Simulation summary

With PBE0-D3(BJ), we obtain for the gas-phase reaction [Lu(NEt2)3]2 → 2 Lu(NEt2)3 (remark: not checked against measurements) a dissociation enthalpy at 298 K of 240.7 kJ/mol and a reaction entropy at 298 K and 1 bar of 245 J/(mol K). With r2SCAN-D4//PBE0-D3(BJ), we obtain for the gas-phase reaction [La(NMe2)3]2 → 2 La(NMe2)3 (remark: not checked against measurements) a dissociation enthalpy at 298 K of 195.0 kJ/mol. With ωB97M(2)//PBE0-D3(BJ), we obtain for the gas-phase reaction [Mo(OEt)5]2 → 2 Mo(OEt)5 (remark: not checked against measurements; a ground state's spin is unsure) a dissociation enthalpy at 298 K of 143.9 kJ/mol. With ωB97M-V//PBE0-D3(BJ), we obtain for the gas-phase reaction [LiI]2 → 2 LiI a dissociation enthalpy at 298 K of 184.9 kJ/mol, a Gibbs energy of reaction at 298 K and 1 bar of 146 kJ/mol, a Gibbs energy of reaction at 500 K and 1 bar of 119 kJ/mol and a Gibbs energy of reaction at 700 K and 1 bar of 92 kJ/mol. Calculations on the gas-phase reaction [Sr(NEt2)2]2 → 2 Sr(NEt2)2 with r2SCAN-D4//PBE0-D3(BJ) (remark: not checked against measurements) yield a dissociation enthalpy at 298 K of 220.4 kJ/mol. With ωB97M(2)//PBE0-D3(BJ), we obtain for the gas-phase reaction [PbCl2]2 → 2 PbCl2 (remark: not checked against measurements) a dissociation enthalpy at 298 K of 128.6 kJ/mol. With PBE0-D3(BJ), we obtain for the gas-phase reaction [YCl3]2 → 2 YCl3 (remark: not checked against measurements) a dissociation enthalpy at 298 K of 206.7 kJ/mol and a reaction entropy at 298 K and 1 bar of 170 J/(mol K). With ωB97M(2)//PBE0-D3(BJ), we obtain for the gas-phase reaction [BH2(SMe)]2 → 2 BH2(SMe) (remark: not checked against measurements) a dissociation enthalpy at 298 K of 81.5 kJ/mol. Calculations on the gas-phase reaction Al2(CH3CH(CH2)CH3)6 → 2 Al(CH3CH(CH2)CH3)3 with rev-vdW-DF2//PBE0-D3(BJ) (remark: not checked against measurements) yield a dissociation enthalpy at 298 K of 60.2 kJ/mol. Calculations on the gas-phase reaction [V(NHMe)4]2 → 2 V(NHMe)4 with ωB97M-V//PBE0-D3(BJ) (remark: not checked against measurements; spin-contaminated; a ground state's spin is unsure) yield a dissociation enthalpy at 298 K of 74.7 kJ/mol, a Gibbs energy of reaction at 298 K and 1 bar of 4 kJ/mol, a Gibbs energy of reaction at 500 K and 1 bar of -44 kJ/mol and a Gibbs energy of reaction at 700 K and 1 bar of -91 kJ/mol. Calculations on the gas-phase reaction [BMe2F]2 → 2 BMe2F with r2SCAN-D4//PBE0-D3(BJ) (remark: not checked against measurements; the dimer is a loose pair) yield a dissociation enthalpy at 298 K of 12.4 kJ/mol. With PBE0-D3(BJ), we obtain for the gas-phase reaction [B(NEt2)3]2 → 2 B(NEt2)3 (remark: not checked against measurements; the dimer is a loose pair) a dissociation enthalpy at 298 K of 29.3 kJ/mol and a reaction entropy at 298 K and 1 bar of 189 J/(mol K). With ωB97M-V//PBE0-D3(BJ), we obtain for the gas-phase reaction [ZnMeCl]2 → 2 ZnMeCl (remark: not checked against measurements) a dissociation enthalpy at 298 K of 64.6 kJ/mol, a Gibbs energy of reaction at 298 K and 1 bar of 30 kJ/mol, a Gibbs energy of reaction at 500 K and 1 bar of 3 kJ/mol and a Gibbs energy of reaction at 700 K and 1 bar of -24 kJ/mol. Calculations on the gas-phase reaction [AlH2(NEt2)]2 → 2 AlH2(NEt2) with ωB97M(2)//PBE0-D3(BJ) (remark: not checked against measurements) yield a dissociation enthalpy at 298 K of 233.0 kJ/mol. Calculations on the gas-phase reaction [BH2(OtBu)]2 → 2 BH2(OtBu) with r2SCAN-D4//PBE0-D3(BJ) (remark: not checked against measurements) yield a dissociation enthalpy at 298 K of 49.6 kJ/mol. With PBE0-D3(BJ), we obtain for the gas-phase reaction [InPh3]2 → 2 InPh3 (remark: not checked against measurements) a dissociation enthalpy at 298 K of 95.0 kJ/mol and a reaction entropy at 298 K and 1 bar of 197 J/(mol K). Calculations on the gas-phase reaction [AlCl2(SMe)]2 → 2 AlCl2(SMe) with ωB97M(2)//PBE0-D3(BJ) (remark: not checked against measurements) yield a dissociation enthalpy at 298 K of 202.6 kJ/mol. Calculations on the gas-phase reaction [GaCl2Br]2 → 2 GaCl2Br with ωB97M(2)//PBE0-D3(BJ) yield a dissociation enthalpy at 298 K of 93.8 kJ/mol. Calculations on the gas-phase reaction [BMe2(SMe)]2 → 2 BMe2(SMe) with r2SCAN-D4//PBE0-D3(BJ) (remark: not checked against measurements) yield a dissociation enthalpy at 298 K of 34.8 kJ/mol. With r2SCAN-D4//PBE0-D3(BJ), we obtain for the gas-phase reaction [Mg(CF3)2]2 → 2 Mg(CF3)2 (remark: not checked against measurements; a species has a lower, rearranged form) a dissociation enthalpy at 298 K of 204.1 kJ/mol. Calculations on the gas-phase reaction Mo2O4I4 → 2 MoO2I2 with ωB97M-V//PBE0-D3(BJ) (remark: not checked against measurements) yield a dissociation enthalpy at 298 K of 25.7 kJ/mol. With CCSD(T)//PBE0-D3(BJ), we obtain for the gas-phase reaction [GaCl2(OMe)]2 → 2 GaCl2(OMe) (remark: not checked against measurements) a dissociation enthalpy at 298 K of 229.9 kJ/mol. Calculations on the gas-phase reaction [HfEt4]2 → 2 HfEt4 with PBE0-D3(BJ) (remark: not checked against measurements) yield a dissociation enthalpy at 298 K of 51.9 kJ/mol and a reaction entropy at 298 K and 1 bar of 282 J/(mol K). With ωB97M-V//PBE0-D3(BJ), we obtain for the gas-phase reaction [ZrBr4]2 → 2 ZrBr4 (remark: not checked against measurements) a dissociation enthalpy at 298 K of 34.3 kJ/mol, a Gibbs energy of reaction at 298 K and 1 bar of -11 kJ/mol, a Gibbs energy of reaction at 500 K and 1 bar of -44 kJ/mol and a Gibbs energy of reaction at 700 K and 1 bar of -76 kJ/mol.